First-principles data

Within DFT-r2SCAN, Ca₂Au₂Al₆Si₃ (I4mm, #107) is found to have a reflectance at a wavelength of 450 nm of 56 %, a reflectance at a wavelength of 550 nm of 51 %, a reflectance at a wavelength of 633 nm of 50 % and a reflectance at a wavelength of 650 nm of 50 %.
Within DFT-r2SCAN, BaCo₄Sn₆ (I4̄2m, #121) is found to have a principal component of the electric field gradient at the barium site of 11.8 ×10²¹ V/m², an electric field gradient asymmetry η at the barium nucleus of 0.00, a size of the Ba NMR quadrupolar coupling CQ of 67.3 MHz, a highest pure quadrupole resonance frequency of barium of 33.7 MHz, a principal component of the electric field gradient at the cobalt site of -1.75 ×10²¹ V/m² and an electric field gradient asymmetry η at the cobalt nucleus of 0.48.
Within DFT-r2SCAN, Rb₃K₄NaCl₈ (R3̄m, #166) is found to have a r²SCAN bandgap excluding SOC of 5.66 eV.
AuSnF₆ (P1̄, #2) was studied in r²SCAN+rVV10, where its bulk modulus equals 36 GPa.
Fe₆NiPt (Cmmm, #65) was studied in DFT-r2SCAN, where its local magnetic moment on Ni equals 0.97 μ_B and its local magnetic moment on Pt equals 0.54 μ_B.
Within DFT-r2SCAN, RhPt6Cu (C2/m) is found to have a magnitude of the Rh spin magnetic moment with spin-orbit coupling of 0.56 μ_B, a magnitude of the Pt spin magnetic moment with spin-orbit coupling of 0.12 μ_B and a total spin magnetization with SOC of 1.25 μB per formula unit.
Within r²SCAN+SOC, delafossite AgCoO2 (R-3m) is found to have a hole-band spin splitting of 0.00 meV, a valence-band spin-splitting strength αv of 0.00 eV Å, a spin-orbit-induced spin splitting in the conduction band of 0.00 meV and a spin-splitting parameter α of the conduction band of 0.00 eV Å.
Within DFT-r2SCAN, Cr₃Fe (P2/m, #10) is found to have a heat of formation of 0.20 eV per atom.
Within r²SCAN+U+rVV10, KCaTiCl₆ (C2/c, #15) is found to have a 3p orbital population per K atom (occupied states) of 6.0, a mean energy of the filled potassium 3p states measured from the valence band edge of -12.64 eV, a 3d orbital population per Ti atom (occupied states) of 2.4, a mean energy of the filled titanium 3d states measured from the valence band edge of -2.54 eV, a 3p orbital population per Cl atom (occupied states) of 5.6 and a mean energy of the filled chlorine 3p states measured from the valence band edge of -2.96 eV.
L21 Fe₂TiSb was studied in DFT-r2SCAN, where its magnitude of the Fe spin magnetic moment with spin-orbit coupling equals 1.71 μ_B.
Within r²SCAN+U, Eu2Mn(BO3)2 (C2/m) is found to have a mean atomic volume of 11.8 Å³/atom.
Within DFT-r2SCAN, MgAu₅Bi (P4/mmm, #123) is found to have an unscreened plasma energy of the conduction electrons of 6.34 eV, a lowest bare plasma energy over all polarisations of 6.04 eV, a localized surface plasmon resonance quality factor −ε1/ε2 at 633 nm of 1.4, a solar energy absorption of an opaque layer of 21 %, a light transmittance τv of a 10 nm layer of 29 % and a hyperbolic bandwidth of 0.00 eV.
Sr₂Zn₅Ge₃ (P4mm, #99) was studied in DFT-r2SCAN, where its modulus of elasticity in shear equals 41.3 GPa, its E equals 102 GPa, its Poisson's coefficient ν equals 0.24, its volumetric mass density equals 6.00 g/cm³, its hydrostatic bulk modulus equals 64.6 GPa and its A^U equals 0.05.
NaLiGeBr₄ (Imma, #74) was studied in r²SCAN+rVV10, where its Bader partial charge averaged over Na sites equals 0.87 e, its Bader partial charge averaged over Li sites equals 0.90 e, its Bader partial charge averaged over Ge sites equals 1.02 e and its Bader partial charge averaged over Br sites equals -0.70 e.
Within r²SCAN+rVV10, Cu2MoS4 (P-42m) is found to have a bulk modulus of 30 GPa.
C40H26K2O8 (C2/c) was studied in r²SCAN+rVV10 shifted to the HSE06 gap, where its calculated optical absorption onset relative to Eg equals 0.01 eV, its direct absorption onset at α = 10 μm⁻¹ equals 3.36 eV, its direct-transition absorption coefficient α(589 nm) equals 0.00 per μm and its ideal solar cell efficiency for a 0.5 μm thick absorber with direct absorption only equals 1.8 %.